{"formula": "HCOOH* → COOH* + H* step on an Ir(111) slab with 2.5 Me-amd per nm² already adsorbed", "case": "1.61 nm² cell, Me-amd: N,N'-dimethylacetamidinate", "xc": "harmonic transition-state theory on rev-vdW-DF2", "remark": "this method missed its lab check on clean surfaces' barriers", "log10 of the forward rate coefficient in s⁻¹ at 200 °C": 4.8, "log10 of the forward rate coefficient in s⁻¹ at 300 °C": 5.9, "log10 of the forward rate coefficient in s⁻¹ at 400 °C": 6.7, "log10 of the site-normalized backward rate constant in s⁻¹ at unit coverages, 300 °C": 2.0}
{"formula": "HfC", "sg": "Fm-3m", "case": "Sc_Hf, rich limits set by the pure elements or spontaneous vacancies, ignoring other compounds", "xc": "RPBE on r2SCAN geometries", "remark": "not checked against measurements", "dissolution energy of Sc from bulk Sc (Hf-rich) [eV]": 0.20, "dissolution energy of Sc from bulk Sc (C-rich) [eV]": -0.92}
{"formula": "reaction Mo(PhEt)2* → Mo(PhEt)* + PhEt* on Mo(110) precovered with 4.6 H per nm²", "case": "1.75 nm² cell, PhEt: ethylbenzene", "xc": "r2SCAN+rVV10//rev-vdW-DF2", "remark": "the same calculation in rev-vdW-DF2 missed its lab check on clean surfaces' barriers; the path may rise further; only an estimate, as no saddle converged", "ETS − EIS, with the adsorbed reactant as initial state [eV]": 1.23}
{"formula": "monoclinic HfO2", "case": "Nb_Hf-La_Hf complex, charge +2, spin 1, about C1 symmetry, nucleus: Nb with 7 O at 1.87 to 2.27 Å, part of the defect, 7.77 Å from the atom with the most spin", "xc": "PBEsol on HSE06 geometries", "remark": "transition-metal guests' couplings missed their lab check", "isotropic HFCC of niobium-93 [MHz]": -0.39, "dipolar ⁹³Nb hyperfine coupling T (A∥ = A_iso + 2T) [MHz]": 0.07}
{"formula": "ordered Hf0.5Zr0.5O2", "sg": "Pc", "case": "N_O-Ga_Hf complex, an ordered alloy, in its lowest form at each charge", "xc": "DD-r2SCAN", "remark": "not checked against measurements", "lowest principal value of the elastic dipole tensor for q = +2, EF = E_VBM (positive = expansive) [eV]": -3.9, "middle eigenvalue of the elastic dipole tensor, charge state +2, EF at the valence band maximum (positive for lattice expansion) [eV]": 4.7, "elastic dipole tensor, max. principal value (q = +2, EF at VBM, > 0 for expansion) [eV]": 9.2}
{"formula": "reaction Ni(iPr-dad)2* → Ni(iPr-dad)* + iPr-dad* on Al-terminated NiAl(100)", "case": "iPr-dad: 1,4-diisopropyl-1,4-diazabutadiene", "xc": "rev-vdW-DF2", "remark": "this method missed its lab check; the path may rise further; only an estimate, as no saddle converged", "ETS − EIS, with the adsorbed reactant as initial state [eV]": 0.09, "ETS relative to the gas-phase reactant [eV]": -2.55}
{"formula": "amorphous In-Ga oxide (In:Ga = 1:2)", "case": "In atom (neighbours O at 2.11, 2.17, 2.23, 2.27 and 2.35 Å; H at 1.85 Å; nearest metal Ga at 3.06 Å; 1.85 Å from the defect) at interstitial H (charge -1; as H on metal; nearest metals In at 1.8 Å, In at 2.0 Å, Ga at 2.7 Å, Ga at 2.9 Å and Ga at 3.0 Å)", "xc": "r2SCAN ΔSCF", "remark": "not checked against measurements; a learned potential made the glass; usually not the lowest form at this charge; without the cell's charged background, about 0.2 eV higher per unit of positive charge", "In 3d BE shift vs. mean In BE of the defect-free film [eV]": -0.34}
{"formula": "the reaction AlH3(N(CH3)3)* → AlH3* + N(CH3)3* on Al/Rh-terminated RhAl(110) precovered with 15.8 Al per nm²", "case": "1.01 nm² cell", "xc": "harmonic transition-state theory on optB88-vdW//rev-vdW-DF2", "remark": "the same calculation in rev-vdW-DF2 missed its lab check on clean surfaces' barriers; the barrier may be too high, as the path starts above the reactants' lowest state; the surface itself rearranges; may be too fast, as any rise to the separated fragments isn't counted", "base-10 logarithm of the reactive sticking coefficient at 300 °C": 0.0}
{"formula": "TiN", "sg": "Fm-3m", "case": "Cd diffusing by the vacancy mechanism, on Ti's site, paired with a vacancy of Ti", "xc": "PBEsol on r2SCAN geometries", "remark": "not checked against measurements", "Eb(solute–vacancy), with Eb > 0 for attraction [eV]": 0.03}
{"formula": "reaction Ru(EtCp)(dmpd)* → Ru(dmpd)* + (EtCp)* on Ru(10-11)", "case": "dmpd: 2,4-dimethylpentadienyl", "xc": "harmonic transition-state theory on r2SCAN+rVV10//rev-vdW-DF2", "remark": "the same calculation in rev-vdW-DF2 missed its lab check on barriers; a lower path, on which other bonds change too, may exist; DFT didn't follow the whole path", "log10 of the forward rate coefficient in s⁻¹ at 200 °C": -1.5, "log10 of the forward rate coefficient in s⁻¹ at 300 °C": 1.1, "log10 of the forward rate coefficient in s⁻¹ at 400 °C": 3.0, "log10 of the site-normalized backward rate constant in s⁻¹ at unit coverages, 300 °C": -31.3, "base-10 logarithm of the reactive sticking coefficient at 300 °C": 0.0}
{"formula": "one Cs atom on free-standing monolayer 1H-MoTe2 with O in place of one Te of the upper face", "xc": "r2SCAN+rVV10", "remark": "this method missed its lab check", "E_bind at the most favourable binding site, free-atom reference, positive when bound [eV]": 2.64, "transition-state energy relative to the isolated atom, for passage through the sheet [eV]": 4.46, "E_f at the lowest-energy site (μ_Cs = bulk Cs) [eV]": -1.86, "transition-state energy of through-layer migration, bulk cesium as reference [eV]": 5.24, "most favorable site energy, adatom on the perfect sheet as reference [eV]": -0.92, "saddle-point energy for permeation through the sheet, relative to an adatom on the pristine sheet [eV]": 6.18}
{"formula": "α-cristobalite SiO2(101) with 4.9 single silanols per nm²", "case": "band of the Zr-Cl stretch of Cl bonded to Zr (one mode per cell) at the reacting site after the step Hf-O-H* + ZrCl4 → Hf-O-ZrCl3* + HCl (earlier: HfCl4 binds at O-H and loses Cl as HCl, then H2O replaces the grafted group's Cl with OH, releasing HCl (three times)), 1.6 nm² cell", "xc": "rev-vdW-DF2", "remark": "such values missed their lab check in r2SCAN+rVV10; the product may have lower forms; less sure, as it couples to atoms that were held", "ω_harm [cm⁻¹]": 300}